Computed values

1. CuAu-I ordered InGaAs2 (P-4m2), Sn on In's site next to a vacancy of Ga, an ordered alloy, in its lowest form at each charge: DFT-HSE06 (remark: not checked against measurements) ΔE^f (q = -1, E_F = E_v, hydrostatic, ΔV/V_0 = -1.5%) -88 meV, ΔE^f (q = -1, E_F = E_v, hydrostatic, ΔV/V_0 = +1.5%) 62 meV, E_form(ε_biax = -2%) − E_form(ε_biax = 0), (001) plane, q = -1, E_F = E_V -157 meV, E_form(ε_biax = +2%) − E_form(ε_biax = 0), (001) plane, q = -1, E_F = E_V 2 meV, change in defect formation energy at -1% strain under uniaxial stress along [100] of the tetragonal cell for charge state -1, most favorable orientation, Fermi level at the VBM -75 meV, change in defect formation energy at +1% strain under uniaxial stress along [100] of the tetragonal cell for charge state -1, most favorable orientation, Fermi level at the VBM -24 meV
2. monoclinic HfO2 (P21/c), F on O's site next to In on Hf's site, in its lowest form at each charge: DFT-HSE06 (remark: the supercell may bias an open shell's anisotropy; not checked against measurements) ΔE^f (q = +1, E_F = E_v, hydrostatic, ΔV/V_0 = -1.5%) 60 meV, ΔE^f (q = +1, E_F = E_v, hydrostatic, ΔV/V_0 = +1.5%) -80 meV, E_form(ε_biax = -2%) − E_form(ε_biax = 0), (001) plane, q = +1, E_F = E_V 30 meV, E_form(ε_biax = +2%) − E_form(ε_biax = 0), (001) plane, q = +1, E_F = E_V -113 meV, ΔE_f (q = +1, E_F = E_VBM) at -1% strain under uniaxial stress along [100] 4 meV, ΔE_f (q = +1, E_F = E_VBM) at +1% strain under uniaxial stress along [100] -12 meV
3. ordered Hf0.5Zr0.5O2 (Pc), substitutional tungsten on the hafnium site neighboring substitutional scandium on the hafnium site (W_Hf–Sc_Hf), atomically ordered alloy, global-minimum geometry for each charge state q: DFT-HSE06 (remark: not checked against measurements) ΔE^f (q = +1, E_F = E_v, hydrostatic, ΔV/V_0 = -1.5%) -87 meV, ΔE^f (q = +1, E_F = E_v, hydrostatic, ΔV/V_0 = +1.5%) 59 meV, E_form(ε_biax = -2%) − E_form(ε_biax = 0), (001) plane, q = +1, E_F = E_V -181 meV, ΔE_f (q = +1, E_F = E_VBM) at -1% strain under uniaxial stress along [100] 12 meV, ΔE_f (q = +1, E_F = E_VBM) at +1% strain under uniaxial stress along [100] -28 meV
4. zinc-blende InP (F-43m), Mg on In's site next to a vacancy of P, in its lowest form at each charge: DFT-HSE06 ΔE^f (q = 0, hydrostatic, ΔV/V_0 = -1.5%) -91 meV, ΔE^f (q = 0, hydrostatic, ΔV/V_0 = +1.5%) 68 meV, ΔE_f at -2% biaxial strain in the (001) plane, lowest-energy defect orientation, q = 0 -219 meV, ΔE_f at +2% biaxial strain in the (001) plane, lowest-energy defect orientation, q = 0 20 meV, change in defect formation energy at -1% strain under uniaxial stress along [110] for charge state 0, most favorable orientation -85 meV, change in defect formation energy at +1% strain under uniaxial stress along [110] for charge state 0, most favorable orientation 1 meV
5. 4H-silicon carbide (P63mc), carbon interstitial neighboring substitutional vanadium on the silicon site, most stable configuration of each charge state: DFT-HSE06 (remark: the spin is unsure; not checked against measurements) ΔE^f (q = +1, E_F = E_v, hydrostatic, ΔV/V_0 = -1.5%) 273 meV, ΔE^f (q = +1, E_F = E_v, hydrostatic, ΔV/V_0 = +1.5%) -265 meV, E_form(ε_biax = -2%) − E_form(ε_biax = 0), (001) plane, q = +1, E_F = E_V 619 meV, E_form(ε_biax = +2%) − E_form(ε_biax = 0), (001) plane, q = +1, E_F = E_V -454 meV, ΔE_form (-1% strain, uniaxial stress ∥ [100], q = +1, E_F at VBM, most stable orientation) 170 meV, ΔE_form (+1% strain, uniaxial stress ∥ [100], q = +1, E_F at VBM, most stable orientation) -75 meV
6. bixbyite In2O3 (Ia-3), Mg on In's site next to N on O's site, in its lowest form at each charge: DFT-HSE06 (remark: the supercell may bias an open shell's anisotropy; not checked against measurements) ΔE^f (q = +1, E_F = E_v, hydrostatic, ΔV/V_0 = -1.5%) -5 meV, ΔE^f (q = +1, E_F = E_v, hydrostatic, ΔV/V_0 = +1.5%) -5 meV, formation energy relative to the unstrained crystal at -2% biaxial strain in the (001) plane, most stable orientation, defect charge +1, Fermi energy at the valence band edge -107 meV, formation energy relative to the unstrained crystal at +2% biaxial strain in the (001) plane, most stable orientation, defect charge +1, Fermi energy at the valence band edge -68 meV, ΔE_form (-1% strain, uniaxial stress ∥ [110], q = +1, E_F at VBM, most stable orientation) -55 meV, ΔE_form (+1% strain, uniaxial stress ∥ [110], q = +1, E_F at VBM, most stable orientation) -14 meV
7. silicon (Si), substitutional tellurium neighboring substitutional platinum (Te_Si–Pt_Si), most stable configuration of each charge state: DFT-HSE06 ΔE^f (q = +2, E_F = E_v, hydrostatic, ΔV/V_0 = -1.5%) 104 meV, ΔE^f (q = +2, E_F = E_v, hydrostatic, ΔV/V_0 = +1.5%) -102 meV, formation energy relative to the unstrained crystal at -2% biaxial strain in the (001) plane, most stable orientation, defect charge +2, Fermi energy at the valence band edge 287 meV, formation energy relative to the unstrained crystal at +2% biaxial strain in the (001) plane, most stable orientation, defect charge +2, Fermi energy at the valence band edge 103 meV, ΔE_form (-1% strain, uniaxial stress ∥ [110], q = +2, E_F at VBM, most stable orientation) 124 meV, ΔE_form (+1% strain, uniaxial stress ∥ [110], q = +2, E_F at VBM, most stable orientation) -30 meV
8. gallium(III) arsenide (GaAs), substitutional tellurium on the arsenic site neighboring antisite arsenic on the gallium sublattice (Te_As–As_Ga), most stable configuration of each charge state: DFT-HSE06 ΔE^f (q = 0, hydrostatic, ΔV/V_0 = -1.5%) 123 meV, ΔE_f at -2% biaxial strain in the (001) plane, lowest-energy defect orientation, q = 0 145 meV, change in defect formation energy at -1% strain under uniaxial stress along [110] for charge state 0, most favorable orientation 36 meV
9. cubic BAs (F-43m), Sc on B's site, in its lowest form at each charge: DFT-HSE06 (remark: not checked against measurements) ΔE^f (q = +1, E_F = E_v, hydrostatic, ΔV/V_0 = -1.5%) 275 meV, ΔE^f (q = +1, E_F = E_v, hydrostatic, ΔV/V_0 = +1.5%) -272 meV, ΔE_form (-1% strain, uniaxial stress ∥ [110], q = +1, E_F at VBM, most stable orientation) 144 meV, ΔE_form (+1% strain, uniaxial stress ∥ [110], q = +1, E_F at VBM, most stable orientation) -144 meV
10. aluminum nitride (AlN), substitutional zirconium on the aluminum site neighboring substitutional boron on the aluminum site (Zr_Al–B_Al), most stable configuration of each charge state: DFT-HSE06 (remark: not checked against measurements) ΔE^f (q = +1, E_F = E_v, hydrostatic, ΔV/V_0 = -1.5%) -43 meV, ΔE^f (q = +1, E_F = E_v, hydrostatic, ΔV/V_0 = +1.5%) 42 meV, E_form(ε_biax = -2%) − E_form(ε_biax = 0), (001) plane, q = +1, E_F = E_V -165 meV, E_form(ε_biax = +2%) − E_form(ε_biax = 0), (001) plane, q = +1, E_F = E_V 130 meV, ΔE_form (-1% strain, uniaxial stress ∥ [100], q = +1, E_F at VBM, most stable orientation) -40 meV, ΔE_form (+1% strain, uniaxial stress ∥ [100], q = +1, E_F at VBM, most stable orientation) 12 meV
11. α-aluminium oxide (R-3c), substitutional silicon on the aluminum site neighboring substitutional nitrogen on the oxygen site (Si_Al–N_O), most stable configuration of each charge state: DFT-HSE06 (remark: not checked against measurements) ΔE^f (q = -2, E_F = E_v, hydrostatic, ΔV/V_0 = -1.5%) 296 meV, ΔE^f (q = -2, E_F = E_v, hydrostatic, ΔV/V_0 = +1.5%) -298 meV, E_form(ε_biax = -2%) − E_form(ε_biax = 0), (001) plane, q = -2, E_F = E_V 582 meV, E_form(ε_biax = +2%) − E_form(ε_biax = 0), (001) plane, q = -2, E_F = E_V -1057 meV, ΔE_form (-1% strain, uniaxial stress ∥ [100], q = -2, E_F at VBM, most stable orientation) 88 meV, ΔE_form (+1% strain, uniaxial stress ∥ [100], q = -2, E_F at VBM, most stable orientation) -194 meV
12. magnesia (MgO), substitutional scandium on the magnesium site neighboring substitutional fluorine on the oxygen site (Sc_Mg–F_O), most stable configuration of each charge state: DFT-HSE06 (remark: the spin is unsure; the supercell may bias an open shell's anisotropy; not checked against measurements) ΔE^f (q = 0, hydrostatic, ΔV/V_0 = -1.5%) 209 meV, ΔE^f (q = 0, hydrostatic, ΔV/V_0 = +1.5%) -206 meV, ΔE_f at -2% biaxial strain in the (001) plane, lowest-energy defect orientation, q = 0 333 meV, ΔE_f at +2% biaxial strain in the (001) plane, lowest-energy defect orientation, q = 0 -461 meV, change in defect formation energy at -1% strain under uniaxial stress along [110] for charge state 0, most favorable orientation 49 meV, change in defect formation energy at +1% strain under uniaxial stress along [110] for charge state 0, most favorable orientation -143 meV
13. monoclinic zirconium oxide (P21/c), substitutional gallium on the zirconium site neighboring substitutional fluorine on the oxygen site (Ga_Zr–F_O), most stable configuration of each charge state: DFT-HSE06 (remark: not checked against measurements) ΔE^f (q = 0, hydrostatic, ΔV/V_0 = -1.5%) -22 meV, ΔE^f (q = 0, hydrostatic, ΔV/V_0 = +1.5%) 17 meV, E_form(ε_biax = -2%) − E_form(ε_biax = 0), (001) plane, q = 0 -222 meV, E_form(ε_biax = +2%) − E_form(ε_biax = 0), (001) plane, q = 0 103 meV, formation energy relative to the unstrained crystal at -1% strain under [100] uniaxial stress, defect charge 0 -7 meV, formation energy relative to the unstrained crystal at +1% strain under [100] uniaxial stress, defect charge 0 6 meV
14. zinc(II) selenide (ZnSe), substitutional manganese on the zinc site (Mn_Zn), most stable configuration of each charge state: DFT-HSE06 (remark: not checked against measurements) ΔE^f (q = 0, hydrostatic, ΔV/V_0 = -1.5%) 32 meV, ΔE^f (q = 0, hydrostatic, ΔV/V_0 = +1.5%) -32 meV, E_form(ε_biax = -2%) − E_form(ε_biax = 0), (001) plane, q = 0 33 meV, E_form(ε_biax = +2%) − E_form(ε_biax = 0), (001) plane, q = 0 -39 meV, formation energy relative to the unstrained crystal at -1% strain under [110] uniaxial stress, defect charge 0 9 meV, formation energy relative to the unstrained crystal at +1% strain under [110] uniaxial stress, defect charge 0 -10 meV
15. gallium(III) nitride (GaN), substitutional zinc on the gallium site neighboring substitutional lithium on the gallium site (Zn_Ga–Li_Ga), most stable configuration of each charge state: DFT-HSE06 (remark: the pair may not be bound; not checked against measurements) ΔE^f (q = -3, E_F = E_v, hydrostatic, ΔV/V_0 = -1.5%) 89 meV, ΔE^f (q = -3, E_F = E_v, hydrostatic, ΔV/V_0 = +1.5%) -100 meV, E_form(ε_biax = -2%) − E_form(ε_biax = 0), (001) plane, q = -3, E_F = E_V -20 meV, E_form(ε_biax = +2%) − E_form(ε_biax = 0), (001) plane, q = -3, E_F = E_V -522 meV, ΔE_form (-1% strain, uniaxial stress ∥ [100], q = -3, E_F at VBM, most stable orientation) -111 meV, ΔE_form (+1% strain, uniaxial stress ∥ [100], q = -3, E_F at VBM, most stable orientation) -124 meV
16. boron nitride (BN) (F-43m), substitutional oxygen on the nitrogen site neighboring substitutional beryllium on the boron site (O_N–Be_B), most stable configuration of each charge state: DFT-HSE06 (remark: not checked against measurements) ΔE^f (q = 0, hydrostatic, ΔV/V_0 = -1.5%) 85 meV, ΔE^f (q = 0, hydrostatic, ΔV/V_0 = +1.5%) -86 meV, ΔE_f at -2% biaxial strain in the (001) plane, lowest-energy defect orientation, q = 0 160 meV, ΔE_f at +2% biaxial strain in the (001) plane, lowest-energy defect orientation, q = 0 -194 meV, change in defect formation energy at -1% strain under uniaxial stress along [110] for charge state 0, most favorable orientation 38 meV, change in defect formation energy at +1% strain under uniaxial stress along [110] for charge state 0, most favorable orientation -52 meV